Calculated properties

- Cu grown pseudomorphically on the clean TiN(100) surface, 3 ML: r2SCAN+rVV10 electron work function 4.53 eV, closest film–substrate contact to N, first film layer 1.95 Å, average Bader charge of the first-layer atoms 0.02 e, absolute Hirshfeld spin moment per atom of the top layer 0.00 Bohr magnetons, d-band center of the top layer relative to the Fermi level -2.24 eV
- gas-phase ion-pair dissociation e⁻ + CBr3 → CBr2⁺ + Br⁻ + e⁻: CCSD(T)//ωB97X-D3(BJ) (remark: not checked against measurements) reaction threshold energy from thermochemistry at 0 K 7.80 eV
- gaseous Si(nBu)F3, name: butyltrifluorosilane: PBE0-D3(BJ)//ωB97X-D3(BJ) (remark: not checked against measurements; the ion is at best metastable) vertical detachment energy of the anion 1.74 eV
- aqueous conversion of [Fe(CH3S)(H2O)5]²⁺ (octahedral, sextet, ligand bound by 1 thiol S) to [Fe(CH3S)(H2O)6]²⁺ (pentagonal bipyramidal, sextet, ligand bound by 1 thiol S), balanced by liquid water; ligand, in any protonation state: methanethiolate: LC-ωPBE-D3(BJ)/SMD//B3LYP-D4 with no outer waters (remark: not checked against measurements; a ligand is largely a radical, so the oxidation state is only formal) change in standard Gibbs free energy at 25 °C 45.5 kJ/mol